First-principles data

We ran r2SCAN+rVV10 on monoclinic (P21/c) Hf0.5Zr0.5O2 with Y on 12.5% of the cation sites and compensating vacancies on 3.12% of the O sites (clamped to the polar phase's (111) plane at +2% biaxial strain, in its own lowest orientation, one quasi-random Hf14Zr14Y4O62 cell) and found that its average Z*_Born(Y) is 3.96 e, its average Z*_Born(Hf) is 5.13 e, its average Z*_Born(Zr) is 5.19 e and its average Z*_Born(O) is -2.59 e. When adsorbed SiFI3 on the Si termination of C49-TiSi2(021) (indexed with a < c < b) is calculated with rev-vdW-DF2 (remark: some starts fell apart, so it may be short-lived), the d_F–Si of the adsorbed species is 1.60 Å and the r_max(Si–I), adsorbate-internal bonds is 2.45 Å. When one ruthenium atom adsorbed on the (0001) surface of ruthenium already carrying 3.9 carbon atoms per square nanometer (lateral cell area: 1.02 nm²) is calculated with rev-vdW-DF2 (remark: this method missed its lab check on clean surfaces; the search may have missed a lower arrangement of the layer), the formation energy against Ru(s) is 1.50 eV and the weakening of adsorption relative to the clean surface (positive if weaker) is 0.16 eV. We ran r2SCAN on a substrate-free layer, 1.1 nm thick, parallel to the (100) plane of cubic Mo (Im-3m) (thickness of 7 atomic planes) (remark: magnetic here, unlike the bulk, perhaps spuriously; functionals differ widely on its moments) and found that its max. site magnetic moment is 0.55 μ_B, its lowest site magnetic moment (largest moment taken as positive) is -0.18 μ_B and its Σμ_i over all atoms in the 7-atom cell is 0.95 μ_B.